Simulation summary

Formula  Space group  Case  Theory  Remark  Result
a-InGaZnO4 (cooling rate 3 K/ps)  -  Zn atom (bonded to 4 O; to 5 O without the defect; 2.96 Å from the defect) at an O vacancy (charge +2; the missing O was bonded to 1 In, 1 Ga and 2 Zn; nearest metals Zn at 2.2 Å, In at 2.5 Å, Ga at 2.7 Å, Zn at 3.0 Å and In at 3.5 Å)  HSE06 on r2SCAN geometries  such values missed their lab check; a learned potential made the glass; includes a lasting rearrangement of the glass  quadrupole coupling C_Q of ⁶⁷Zn 25.3 MHz
clean MgO(100)  -  surface Mg atom (bonded to 5 O, and to N of the adsorbate; 0.2 Å above the adsorbate-free surface's top heavy atom; one of 3 alike) beside intact adsorbed ZrCp(NMe2)3, adsorbate coverage of 0.71 per nm²  r2SCAN ΔSCF on r2SCAN+rVV10 geometries  its lab check passed, but had no case like this; a bond of the surface opens  core-level Mg 2p3/2 binding-energy shift (relative to the substrate's own line) 0.47 eV; initial-state part of the Mg 2p3/2 shift (relative to the substrate's own line) 0.44 eV; final-state (screening) part of the Mg 2p3/2 shift (relative to the substrate's own line) 0.03 eV
amorphous Ga-Zn oxide (Ga:Zn = 5:1)  -  Ga atom (neighbours O at 1.79, 1.82, 1.89 and 1.90 Å; nearest metal Ga at 2.89 Å; 4.72 Å from the defect) at an O vacancy (charge +1; the missing O was bonded to 3 Ga; nearest metals Ga at 1.6 Å, Ga at 2.7 Å, Ga at 2.8 Å, Ga at 3.1 Å and Ga at 3.4 Å)  DFT (r2SCAN)  not checked against measurements; a learned potential made the glass; this method's Ga and In couplings were 30 to 70% too small in two measured radicals; the isotropic part lacks core polarization; this form is never the stable one in HSE06  isotropic ⁶⁹Ga hyperfine coupling 23.2 MHz; principal ⁶⁹Ga hyperfine value (smallest in size) 22.4 MHz; principal ⁶⁹Ga hyperfine value (middle in size) 22.7 MHz; principal ⁶⁹Ga hyperfine value (largest in size) 24.5 MHz
(-111)-oriented monoclinic HfO2 after surface hydroxylation (2.3 × 10¹⁴ terminal and 2.3 × 10¹⁴ bridging OH groups/cm²)  -  Hf atom (in C13H17HfO; bonded to O and 10 C, and to O of the surface) of the adsorbed product of the step O-H* + Hf(MeCp)2Me(OMe) → O-Hf(MeCp)2(OMe)* + CH4, adsorbate coverage of 0.76 per nm²  PBEsol ΔSCF on r2SCAN+rVV10 geometries  not checked against measurements; the product may have lower forms; less sure for a transition metal in a compound  core-level Hf 4f7/2 binding-energy shift (relative to Hf bonded to O and 11 C in gaseous Hf(MeCp)2Me(OMe)) 0.50 eV
amorphous Si2N2O with 1.7 NH2, 3.4 OH and 3.4 NH per nm²  -  surface O atom (bonded to H and Si; 1.0 Å below the surface's top heavy atom; one of 3 alike)  r2SCAN ΔSCF on r2SCAN+rVV10 geometries  its lab check passed, but had no case like this; one small patch, and a learned potential made the glass; the surface is metastable, as it has a lower form  core-level O 1s binding energy (from the vacuum level, calibrated to one measured line) 537.09 eV; core-level O 1s binding-energy shift (relative to the substrate's own line) 0.74 eV; initial-state part of the O 1s shift (relative to the substrate's own line) -0.11 eV; final-state (screening) part of the O 1s shift (relative to the substrate's own line) 0.85 eV
beta-Ga2O3  C2/m  N on O's site, threefold (two tetrahedral Ga neighbors) O site, charge +1, N relaxed off the site, no free-carrier scattering, 1e20 defects/cm³, averaged over directions  PBEsol (partly with r2SCAN force constants) + T-matrix and Boltzmann transport  the same calculation in r2SCAN missed its lab check on dopants that give free carriers; the defect's scattering is probably a little low  lattice thermal conductivity at 300 K (free paths limited by boundaries to 20 nm) 5.17 W/(m K); lattice thermal conductivity at 300 K (free paths limited by boundaries to 100 nm) 8.27 W/(m K); lattice thermal conductivity at 300 K (free paths limited by boundaries to 1000 nm) 12.5 W/(m K)
amorphous SiO2 with 4.1 OH per nm²  -  reaction Mo(cht)(CO)3 → Mo(cht)(CO)2* + CO (Mo(cht)(CO)3 = tricarbonyl(cycloheptatriene)molybdenum) at a full inhibitor layer of (dimethylamino)trimethylsilane (bound by SiMe3(NMe2) + H* → SiC3H9* + C2H7N; 2.8 per nm²), less one molecule per cell,, 1.45 nm² cell, gas at 10 Pa  transition-state theory on HSE06-D3(BJ)//r2SCAN+rVV10  not checked against measurements; from a constrained structure, not a true saddle; one patch of a glass that a learned potential made; the slab has a lower form; with estimated vibrations  log10 of the net rate per site in s⁻¹, ignoring competing reactions (150 °C) -16.7; log10 of the net rate per site in s⁻¹, ignoring competing reactions (250 °C) -13.7; log10 of the net rate per site in s⁻¹, ignoring competing reactions (350 °C) -11.7
polar orthorhombic (Pca21) ZrO2 with La on 6.25% of the cation sites, Ti on 3.12% of the cation sites and compensating vacancies on 1.56% of the O sites  -  stress-free, one quasi-random Zr29La2TiO63 cell  hybrid DFT (HSE06)  not checked against measurements  lattice constant a 5.300 Å; lattice constant b 5.080 Å; lattice constant c 5.121 Å
an extra Rh atom in amorphous TaB2  -  relaxed from the largest voids, mean over sites  RPBE on r2SCAN geometries  the same calculation in r2SCAN missed its lab check; a learned potential made the glass; other atoms move most in some hops; single hops understate the barrier to diffusion  barrier of the easiest single hop 1.72 eV; solution energy at the easiest hop's saddle (against bulk Rh) 1.63 eV
Heusler Cu2HfAl  Fm-3m  -  r2SCAN + spin-orbit coupling + Boltzmann transport  the same calculation in r2SCAN missed its lab check  phonon-limited resistivity at 295 K 13.1 μΩ cm; phonon-limited resistivity at 373 K 16.8 μΩ cm; phonon-limited resistivity at 673 K 30.5 μΩ cm
isolated Al⁰–Cs⁰ atom pair  -  lowest electronic state found, head-on collision, vs. center-of-mass energy  scalar-relativistic Hartree-Fock  not checked against measurements  distance of closest approach (at 1000 eV) 0.556 Å; distance of closest approach (at 3000 eV) 0.3714 Å
(2×1) dimer reconstruction of silicon (100) bearing one chemisorbed hydrogen atom on each dimer atom  -  reaction Si-H* + SiH3(NSi2H6) → Si-NSi2H6* + SiH4 (ligand's swap with surface hydrogen), slab area 1.18 nm² per cell  r2SCAN+rVV10  not checked against measurements  adsorption energy before reaction (negative if bound) -0.44 eV; reaction energy (from the separated reactants to the separated products) -0.15 eV; reaction energy (from the separated reactants to the adsorbed products, before desorption) -0.31 eV; desorption energy of the gaseous product 0.16 eV
dissociation of adsorbed Ir(CH2CHCH2) into adsorbed Ir(CH2CHCH) and an adsorbed H atom on Si-terminated IrSi(011) (axes b < a < c)  -  -  harmonic transition-state theory on r2SCAN+rVV10//rev-vdW-DF2  the same calculation in rev-vdW-DF2 missed its lab check on barriers; the barrier may be too low, as DFT didn't follow the whole path  log10 of the forward rate constant in s⁻¹ (200 °C) -2.0; log10 of the forward rate constant in s⁻¹ (300 °C) 0.5; log10 of the forward rate constant in s⁻¹ (400 °C) 2.3; log10 of the backward rate constant in s⁻¹ (300 °C, per site at unit coverages) 3.7
zircon-type ZrSiO4  -  vacancy on the Si sublattice (V_Si), charge -1, spin 1/2, about C1 symmetry, nucleus: Zr with 8 O at 1.95 to 2.37 Å, 4.3 Å from the atom with the most spin  PBEsol on HSE06 geometries  the state is in doubt; the isotropic part lacks core polarization  axial ⁹¹Zr hyperfine coupling b (A∥ = a + 2b) -0.88 MHz
CH3CH(CH3)NC(CH3)O/Cu(111)  -  -  RPBE//rev-vdW-DF2  the same calculation in rev-vdW-DF2 missed its lab check  formation energy (against CH4(g), H2O(g), NH3(g) and H2(g)) 6.00 eV
the intermediate in the aqueous cleavage of the Ge-N bond of Ge(OH)3-NHGe(OH)3 (a cluster model of the oxidised surface of a nitride of Ge) by H3PO4  -  3 further explicit waters, etchant at 1 mol/L, associative path; at this point: adduct  ωB97M-V/SMD//B3LYP-D4  -  Ge-N Wiberg bond order (bond to the leaving group) 0.43; intrinsic atomic orbital charge on the central Ge 1.73 e; intrinsic atomic orbital charge on the leaving N -0.89 e